First-principles data

We ran r²SCAN on a neutral Ni-on-Mg antisite in MgPrNi4 (F-43m) (24-atom cell) (remark: doubtful) and found that its density of states within about 0.4 eV of the Fermi level is 1.212 states/eV per atom, its spin polarisation near the Fermi level is 62.65 %, its net spin moment of the cell is 3.601 μB and its largest spin moment on one atom is 1.905 μB.
When cubic V7Rh (Im-3m) is calculated with r²SCAN, the density of states within about 0.4 eV of the Fermi level is 1.201 states/eV per atom.
When a Sn_Si center in tetragonal ScHf2Si2 (P4/mbm) (sublattice concentration 1/12) is calculated with r²SCAN+SOC, the density of states within about 0.4 eV of the Fermi level is 0.728 states/eV per atom.
When indium monoantimonide-IV (Cmcm) is calculated with GGA-PBEsol, the density of states within about 0.4 eV of the Fermi level is 0.395 states/eV per atom.
When orthorhombic Ta3Ag2 (Fmmm) is calculated with HSE, the density of states within about 0.4 eV of the Fermi level is 0.482 states/eV per atom.
We ran r²SCAN on In4PAs3 (R-3m) and found that its density of states within about 0.4 eV of the Fermi level is 0.450 states/eV per atom.
When a Ta_Mo center in trigonal NbMoSi2C4 (P3m1) (sublattice concentration 1/4) is calculated with DFT-LDA, the density of states within about 0.4 eV of the Fermi level is 0.424 states/eV per atom.
When a neutral Va_Mg center in tetragonal MgZr2Pt2 (P4/mbm) (30-atom simulation cell) is calculated with GGA-PBEsol, the density of states within about 0.4 eV of the Fermi level is 0.659 states/eV per atom.
We ran r²SCAN on a Si_Ga center (site 2 of 3) in hexagonal Sr2Ga3Al (P-6m2) (sublattice concentration 1/12) and found that its density of states within about 0.4 eV of the Fermi level is 0.381 states/eV per atom.
We ran HSE06+D3(BJ) on a neutral Zr_Hf center in monoclinic Hf2ZrTaS8 (C2/m) (36-atom simulation cell) and found that its density of states within about 0.4 eV of the Fermi level is 0.272 states/eV per atom.
We ran HSE on a neutral B vacancy in V5B2C (I4/mcm) (32-atom cell) and found that its density of states within about 0.4 eV of the Fermi level is 0.316 states/eV per atom.
We ran HSE on a neutral Sb_Pd center (site 2 of 3) in orthorhombic Pd5Cu2Sb (Fmmm) (32-atom simulation cell) and found that its density of states within about 0.4 eV of the Fermi level is 0.297 states/eV per atom.
When Ga substituting for Nb in AlB2-type NbB2 (P6/mmm) (12.5% Ga) is calculated with PBEsol+SOC, the density of states within about 0.4 eV of the Fermi level is 0.380 states/eV per atom.
When a Cd_Mg center in tetragonal MgHfBi (I4/mmm) (10% Cd substitution) is calculated with HSE, the density of states within about 0.4 eV of the Fermi level is 0.363 states/eV per atom.
Experiment gives Fe3Ga (Fm-3m) an ordered moment of 2.18 μB (for Fe, 298 K, site D). We ran HSE on D019 Fe3Ga (P6_3/mmc) and found that its density of states within about 0.4 eV of the Fermi level is 0.370 states/eV per atom, its spin polarisation near the Fermi level is -36.85 % and its largest spin moment on one atom is 2.991 μB.
We ran HSE on Sc5SiSe2S2 (C2/m) and found that its density of states within about 0.4 eV of the Fermi level is 0.358 states/eV per atom and its energy of mixing from Sc5SiSe4 and Sc5SiS4 in the I4/m structure is 10.15 meV/atom.
We ran DFT-LDA on tetragonal ZrRh2Cu (P4/mmm) and found that its density of states within about 0.4 eV of the Fermi level is 0.831 states/eV per atom.
When a Sn_Cu center (site 3 of 3) in eta2-AlCu (C2/m) (sublattice concentration 1/15) is calculated with AM05, the density of states within about 0.4 eV of the Fermi level is 0.253 states/eV per atom.
When a Zn_Pt center in cubic LaPtCu4 (F-43m) (sublattice concentration 1/4) is calculated with DFT-LDA, the density of states within about 0.4 eV of the Fermi level is 0.460 states/eV per atom.
When a Sb_Pb center in monoclinic MgRuPb2O6 (C2/m) (sublattice concentration 1/6) is calculated with GGA-PBEsol, the density of states within about 0.4 eV of the Fermi level is 0.401 states/eV per atom, the spin polarisation near the Fermi level is 12.27 %, the net spin moment of the cell is 5.053 μB and the largest spin moment on one atom is 0.983 μB.
When A15 V3Au is calculated with rMS-RPBEl, the density of states within about 0.4 eV of the Fermi level is 1.354 states/eV per atom.
We ran DFT-LDA on a neutral Va_Ni center (site 3 of 4) in monoclinic Mg3Ni8Sn (Cm) (36-atom simulation cell) and found that its density of states within about 0.4 eV of the Fermi level is 0.988 states/eV per atom.
We ran r²SCAN+rVV10 on Ru substituting for Fe (site 3 of 5) in Fe5Co3Pt8 (Pm) (1 in 10) and found that its density of states within about 0.4 eV of the Fermi level is 0.589 states/eV per atom, its spin polarisation near the Fermi level is -34.18 %, its net spin moment of the cell is 48.3 μB and its largest spin moment on one atom is 3.390 μB.
When a Cd_Cu center in cubic RhNiCuZn (F-43m) (sublattice concentration 1/8) is calculated with HSE, the density of states within about 0.4 eV of the Fermi level is 0.592 states/eV per atom.